formula  space group  system  theory  remark  result
ClHoO  P4/nmm  -  r2SCAN  -  average on-site IFC (Ho) 216 N/m; average on-site IFC (O) 211 N/m; average on-site IFC (Cl) 67 N/m
AgBa2O8P2  C2/m  -  r2SCAN and HSE06  -  high-frequency dielectric constant 3.05; ionic part of the relative permittivity 4.01; index of refraction (n) 1.75; birefringence 0.273; sub-bandgap reflectance 0.074; electronic polarizability 21.1 Å³ per formula unit
magnesium zinc nitride Mg2ZnN2  C2/m  -  r2SCAN+SOC  The undoped crystal's own electrons and holes change the coefficient by 10 μV/K or more up to 10¹⁹ per cm³ at 900 K, and the second set's often at heavier doping and lower temperature too. Those values hang on the gap, and on giving electrons and holes the same relaxation time. r2SCAN usually makes a gap too narrow. HSE06 gives these bands a gap of 1.71 eV  Seebeck coefficient along the maximum-conductivity direction at zero doping and T = 600 K -654 uV/K; Seebeck coefficient along the maximum-conductivity direction at zero doping and T = 900 K -442 uV/K; S (undoped, second-best conducting axis, 600 K) -652 uV/K; S (undoped, second-best conducting axis, 900 K) -436 uV/K; 600 K undoped thermopower along the axis of third-highest σ -778 uV/K; 900 K undoped thermopower along the axis of third-highest σ -526 uV/K
AsCdP  I212121  -  r2SCAN  -  band center of the strongest IR absorption 278 1/cm; intensity of the strongest IR band 84.1 km/mol; sum of infrared (IR) band intensities 418 km/mol; highest longitudinal-optic (LO) polar mode frequency 365 1/cm
ZrNbP  Pnma  -  r2SCAN  -  axial strain εa (%) at a volume strain of 1% 0.33; Δb/b (%) per 1% ΔV/V 0.33; linear strain along c (%) per 1% increase in volume 0.34
Bi2SbTe  R-3m  -  PBEsol+SOC  -  ωp (E ∥ a) 6.8 eV; ωp (E ∥ c) 7.1 eV
O2SScY  P4mm  temp. 300 K  r2SCAN  -  median mean free path of heat carriers 53 nm; median group velocity vg of the heat carriers 3.4 km s⁻¹; median τph (heat carriers) 14 ps
barium dysprosium niobium oxide Ba2DyNbO6  Fm-3m  p-type conduction  r2SCAN+SOC  -  Seebeck coefficient at 600 K and a carrier concentration of 1e+18 cm⁻³ 823 uV/K; Seebeck coefficient at 600 K and a carrier concentration of 1e+19 cm⁻³ 625 uV/K; Seebeck coefficient at 600 K and a carrier concentration of 1e+20 cm⁻³ 427 uV/K; Seebeck coefficient at 600 K and a carrier concentration of 1e+21 cm⁻³ 230 uV/K
lead palladium chloride Pb2PdCl6  P21/c  -  r2SCAN+rVV10  -  enthalpy of formation -1.21 eV atom⁻¹
nickel palladium silicide Ni7PdSi8  P-1  temp. 600 K  r2SCAN  -  frequency ω at which the normalized cumulative κL reaches 50% 69 1/cm; frequency ω at which the normalized cumulative κL reaches 90% 126 1/cm
KCeSiS4  P21  -  r2SCAN+rVV10 and HSE06  -  band center of the strongest IR absorption 560 1/cm; intensity of the strongest IR band 531 km/mol; sum of infrared (IR) band intensities 2395 km/mol; highest longitudinal-optic (LO) polar mode frequency 593 1/cm
BaC2N2O2  R-3c  temp. 600 K  r2SCAN  -  κ_lat (a axis) 0.98 W/mK; lattice thermal conductivity along the b axis 0.98 W/mK; κL,c 0.69 W/mK
CaO11P2Ta2  C2/c  temp. 600 K  r2SCAN  -  frequency ω at which the normalized cumulative κL reaches 50% 60 1/cm; frequency ω at which the normalized cumulative κL reaches 90% 573 1/cm
LiAlSe2  Pna21  at 300 K  r2SCAN  -  phonon thermal conductivity (κph) 9.1 W/mK; isotopically pure lattice thermal conductivity 9.5 W/mK; κL at 100 nm grain size 4.1 W/mK; lattice thermal diffusivity 5.8 mm²/s; volumetric heat capacity at constant volume 1.58 MJ/(m³ K); heat-capacity-weighted anharmonic linewidth (% of frequency) 1.3
Fe3O3S2Sr2  Pbam  -  r2SCAN  -  average on-site IFC (Sr) 101 N/m; average on-site IFC (Fe) 127 N/m; average on-site IFC (O) 142 N/m; average on-site IFC (S) 94 N/m
silver gallium sulfide Ag9GaS6  P1  p-type conduction  r2SCAN+SOC  The undoped crystal's own electrons and holes change the coefficient by 10 μV/K or more up to 10¹⁹ per cm³ at 600 K and up to 10²⁰ at 900 K, and the second set's often at heavier doping and lower temperature too. Those values, of which some even have their sign reversed, hang on the gap, and on giving electrons and holes the same relaxation time. r2SCAN usually makes a gap too narrow. HSE06 gives these bands a gap of 0.89 eV  (PF/τ)_max (300 K, abs(S) ≥ 100 μV/K) 7.8 ×10¹⁰ W/(m K² s)